| formula | symmetry | system | functional | result | experiment |
|---|---|---|---|---|---|
| MoWS2Te2 | P3m1 | - | rVV10 | unit-cell edge length a 3.405 Å; c lattice constant 13.24 Å; calculated density 7.482 g cm⁻³; average nearest-neighbour interatomic distance 2.564 Å | - |
| D022 niobium trialuminide | - | - | DFT-PBEsol | unit-cell edge length a 3.823 Å; c lattice constant 8.567 Å; calculated density 4.611 g cm⁻³; average nearest-neighbour interatomic distance 2.703 Å; minimum distance from Nb to its nearest neighbors 2.703 Å; maximum first-shell bond length around niobium 2.871 Å | a = 3.841, c = 8.641 Å; NbAl3 (DO22, I4/mmm): density 4.5 g/cm³ (approximate) |
| Ga8In2As5Sb5 | Cm | - | DFT-PBEsol | unit-cell edge length a 34.57 Å; cell length b 4.232 Å; c lattice constant 7.321 Å; calculated density 5.505 g cm⁻³; average nearest-neighbour interatomic distance 2.523 Å; β angle of the conventional unit cell 94.12 deg | - |
| Ga2AlBP4 | Pm | -1.5% biaxial strain in the (001) plane | DFT-PBEsol | unit-cell edge length a 6.009 Å; cell length b 3.599 Å; c lattice constant 6.450 Å; calculated density 3.585 g cm⁻³; average nearest-neighbour interatomic distance 2.153 Å; minimum distance from Al to its nearest neighbors 2.296 Å | - |
| cubic NiLaO3 | - | at 3 gigapascals | DFT-PBEsol | unit-cell edge length a 3.764 Å; calculated density 7.649 g cm⁻³; average nearest-neighbour interatomic distance 2.038 Å | NiLaO3 (rhombohedral, R-3c) at ambient pressure: density 7.219 g/cm³ |
| MoPAs | Cm | - | DFT-r2SCAN | unit-cell edge length a 8.799 Å; cell length b 3.249 Å; c lattice constant 7.627 Å; calculated density 7.065 g cm⁻³; average nearest-neighbour interatomic distance 2.457 Å; β angle of the conventional unit cell 119.5 deg | - |
| tetragonal monostrontium ruthenate | I4/mcm | +3% strain applied along the [110] axis | DFT-PBE | unit-cell edge length a 5.631 Å; c lattice constant 7.965 Å; calculated density 6.229 g cm⁻³; average nearest-neighbour interatomic distance 2.119 Å; minimum distance from O to its nearest neighbors 1.989 Å; maximum first-shell bond length around oxygen 2.053 Å | unstrained SrRuO3 (orthorhombic perovskite, Pnma): density 6518 kg/m³ |
| RuCo5 | C2/m | - | DFT-PBEsol | unit-cell edge length a 12.93 Å; cell length b 2.493 Å; c lattice constant 4.323 Å; calculated density 10.01 g cm⁻³; average nearest-neighbour interatomic distance 2.446 Å; β angle of the conventional unit cell 109.5 deg | - |